HSE06 hybrid DFT predicts that V_O–2H complex near the interface of a-Al2O3 on a-In3GaZn2O8 (within non-crystalline Al2O3, 5.2 Å from interface no. 1) (remark: one site in one model; one charge is only metastable; this method missed its lab check) has a (+2/+1) charge transition level above the a-In3GaZn2O8 VBM of 5.42 eV and a (+2/0) charge transition level above the a-In3GaZn2O8 VBM of 3.46 eV.
r2SCAN meta-GGA gives near-interfacial V_O in an amorphous HfO2/In3GaZn2O8 bilayer, both layers amorphous (0.5 Å deep in the a-In3GaZn2O8 layer measured from interface 1, bonded to 1 Ga, 1 Hf and 1 Zn) (remark: one site in one model; one charge is only metastable; the glass itself may hold the carrier; a lower structure may be missing; the same calculation in HSE06 missed its lab check) a (+2/+1) charge transition level above the a-In3GaZn2O8 VBM of 1.43 eV.